[PBEsol (partly with r²SCAN force constants) + T-matrix and Boltzmann transport] 3C-SiC in F-43m, interstitial Cr, charge +1, 5 unpaired electrons, no free-carrier scattering, 1e20 defects/cm³ (remark: the same calculation in r2SCAN missed its lab check on dopants that give free carriers; the defect's scattering is probably a little low; leaves out scattering by the defect's spin or reorientation; may not be converged in the phonon mesh): lattice thermal conductivity (LTC) at T = 200 K = 308 W/m-K, lattice thermal conductivity (LTC) at T = 400 K = 160 W/m-K, lattice thermal conductivity (LTC) at T = 600 K = 114 W/m-K
[r²SCAN + T-matrix and Boltzmann transport] zinc-blende GaAs in F-43m, Ti on Ga's site, charge -1, 2 unpaired electrons, no free-carrier scattering, 1e20 defects/cm³ (remark: this method missed its lab check on dopants that give free carriers; the defect's scattering is probably a little low; leaves out scattering by the defect's spin or reorientation): lattice thermal conductivity (LTC) at T = 200 K = 41.6 W/m-K, lattice thermal conductivity (LTC) at T = 400 K = 22.6 W/m-K, lattice thermal conductivity (LTC) at T = 600 K = 15.4 W/m-K